Relaxed structures from a DFT study of CH3C(CH)(CH3)NH2 adsorbed on W(110)

They can include metastable forms and reference structures, such as a clean host or a free molecule. Learned potentials proposed many of the starting structures, and made any amorphous part.

A slab (C4H9NW64), relaxed in rev-vdW-DF2 with the first 32 atoms held:
78
Lattice="10.9878 0 0 -3.6626 10.3594 0 0 0 25" pbc="T T F"
W 0 0 6
W 2.747 0 6
W 5.494 0 6
W 8.241 0 6
W -0.916 2.59 6
W 1.831 2.59 6
W 4.578 2.59 6
W 7.325 2.59 6
W -1.831 5.18 6
W 0.916 5.18 6
W 3.663 5.18 6
W 6.41 5.18 6
W -2.747 7.769 6
W 0 7.769 6
W 2.747 7.769 6
W 5.494 7.769 6
W 0.916 1.295 8.243
W 3.663 1.295 8.243
W 6.41 1.295 8.243
W 9.156 1.295 8.243
W 0 3.885 8.243
W 2.747 3.885 8.243
W 5.494 3.885 8.243
W 8.241 3.885 8.243
W -0.916 6.475 8.243
W 1.831 6.475 8.243
W 4.578 6.475 8.243
W 7.325 6.475 8.243
W -1.831 9.064 8.243
W 0.916 9.064 8.243
W 3.663 9.064 8.243
W 6.41 9.064 8.243
W 2.744 0.006 10.496
W 5.495 0.003 10.485
W -0.907 2.588 10.496
W 1.849 2.603 10.461
W 4.584 2.588 10.487
W 7.334 2.584 10.493
W 0.914 5.183 10.489
W 3.662 5.18 10.494
W 6.413 5.175 10.487
W 9.154 5.178 10.485
W 5.488 7.748 10.461
W -0.016 7.781 10.494
W 2.744 7.77 10.489
W 8.235 7.77 10.496
W -3.654 10.353 10.502
W 4.583 10.352 10.496
W -0.001 3.9 12.65
W 2.744 3.874 12.647
W 4.587 6.481 12.647
W 3.648 9.061 12.65
W 0.932 1.322 12.662
W 3.666 1.302 12.654
W 6.419 1.288 12.665
W 9.123 1.319 12.712
W 5.495 3.884 12.658
W 8.251 3.879 12.665
W -0.929 6.478 12.652
W 1.835 6.472 12.661
W 7.32 6.469 12.654
W 6.389 9.04 12.661
W 0.908 9.076 12.652
W -1.788 9.034 12.798
C 10.596 0.276 14.101
H 9.7 0.908 14.545
N -2.185 9.311 15.011
H -2.284 8.367 15.403
H -1.328 9.711 15.409
C -3.384 10.16 15.411
H 1.525 1.572 15.681
H 6.345 8.397 15.683
C 0.78 0.987 16.245
C 6.65 9.295 16.245
H -0.056 1.659 16.485
H 5.739 9.863 16.484
H 1.229 0.641 17.19
H 7.124 8.988 17.192

A slab (C4H9NW64), relaxed in rev-vdW-DF2 with the first 32 atoms held:
78
Lattice="10.9878 0 0 -3.6626 10.3594 0 0 0 25" pbc="T T F"
W 0 0 6
W 2.747 0 6
W 5.494 0 6
W 8.241 0 6
W -0.916 2.59 6
W 1.831 2.59 6
W 4.578 2.59 6
W 7.325 2.59 6
W -1.831 5.18 6
W 0.916 5.18 6
W 3.663 5.18 6
W 6.41 5.18 6
W -2.747 7.769 6
W 0 7.769 6
W 2.747 7.769 6
W 5.494 7.769 6
W 0.916 1.295 8.243
W 3.663 1.295 8.243
W 6.41 1.295 8.243
W 9.156 1.295 8.243
W 0 3.885 8.243
W 2.747 3.885 8.243
W 5.494 3.885 8.243
W 8.241 3.885 8.243
W -0.916 6.475 8.243
W 1.831 6.475 8.243
W 4.578 6.475 8.243
W 7.325 6.475 8.243
W -1.831 9.064 8.243
W 0.916 9.064 8.243
W 3.663 9.064 8.243
W 6.41 9.064 8.243
W 2.752 0.003 10.488
W 5.499 0 10.487
W 10.983 0 10.492
W -0.916 2.596 10.486
W 1.828 2.587 10.494
W 4.581 2.589 10.492
W 7.327 2.592 10.48
W 0.911 5.183 10.488
W 3.645 5.17 10.465
W 6.403 5.183 10.491
W 9.151 5.187 10.487
W 0 7.77 10.483
W 2.75 7.765 10.493
W 5.498 7.764 10.491
W 8.228 7.782 10.499
W 4.59 10.351 10.498
W 0.919 1.312 12.648
W 9.159 1.326 12.64
W 5.496 3.869 12.631
W -1.804 9.073 12.635
W 3.66 1.297 12.661
W 6.419 1.297 12.663
W -0.005 3.895 12.661
W 2.739 3.887 12.65
W 8.225 3.901 12.66
W -0.915 6.481 12.66
W 1.837 6.482 12.658
W 4.552 6.489 12.68
W 7.364 6.471 12.714
W 0.917 9.061 12.66
W 3.621 9.106 12.653
W 6.421 9.109 12.802
C 5.938 7.215 14.19
H 5.144 6.403 14.52
N 6.602 9.326 15.049
H 7.566 9.542 15.323
H 6.004 10.081 15.399
C 6.139 7.978 15.515
H 4.07 8.649 15.662
H 8.162 7.25 15.833
C 4.83 8.148 16.286
C 7.21 7.318 16.384
H 6.902 6.295 16.645
H 4.427 7.166 16.575
H 4.99 8.74 17.201
H 7.364 7.886 17.316

A slab (C4H9NW64), relaxed in rev-vdW-DF2 with the first 32 atoms held:
78
Lattice="10.9878 0 0 -3.6626 10.3594 0 0 0 25" pbc="T T F"
W 0 0 6
W 2.747 0 6
W 5.494 0 6
W 8.241 0 6
W -0.916 2.59 6
W 1.831 2.59 6
W 4.578 2.59 6
W 7.325 2.59 6
W -1.831 5.18 6
W 0.916 5.18 6
W 3.663 5.18 6
W 6.41 5.18 6
W -2.747 7.769 6
W 0 7.769 6
W 2.747 7.769 6
W 5.494 7.769 6
W 0.916 1.295 8.243
W 3.663 1.295 8.243
W 6.41 1.295 8.243
W 9.156 1.295 8.243
W 0 3.885 8.243
W 2.747 3.885 8.243
W 5.494 3.885 8.243
W 8.241 3.885 8.243
W -0.916 6.475 8.243
W 1.831 6.475 8.243
W 4.578 6.475 8.243
W 7.325 6.475 8.243
W -1.831 9.064 8.243
W 0.916 9.064 8.243
W 3.663 9.064 8.243
W 6.41 9.064 8.243
W 5.485 0.002 10.496
W 8.233 0.006 10.493
W 10.982 0.001 10.487
W 1.834 2.584 10.496
W 4.57 2.596 10.502
W 7.32 2.598 10.496
W 10.071 2.587 10.485
W -1.828 5.179 10.489
W 0.932 5.168 10.494
W 3.669 5.179 10.496
W 6.416 5.201 10.462
W -2.746 7.769 10.494
W 0.001 7.766 10.489
W 2.749 7.772 10.485
W 5.491 7.774 10.487
W -0.934 10.346 10.461
W 7.316 6.468 12.647
W 0.917 9.049 12.65
W -1.828 9.074 12.648
W 0.912 1.288 12.654
W 3.647 1.268 12.661
W 6.444 1.271 12.712
W 9.148 1.302 12.665
W 0.008 3.873 12.652
W 5.515 3.91 12.662
W 8.255 3.888 12.65
W -0.919 6.477 12.661
W 1.845 6.471 12.652
W 4.583 6.48 12.654
W 3.653 9.07 12.665
W 6.408 9.065 12.658
W 2.704 3.914 12.799
C 4.97 2.312 14.099
H 5.871 1.683 14.544
N 3.102 3.634 15.013
C 4.301 2.785 15.411
H 2.244 3.231 15.407
H 3.197 4.577 15.405
H 3.055 1.014 15.684
H 5.557 4.549 15.68
C 3.801 1.598 16.246
C 5.254 3.652 16.244
H 4.638 0.925 16.483
H 6.167 3.086 16.482
H 3.357 1.944 17.193
H 4.78 3.959 17.19
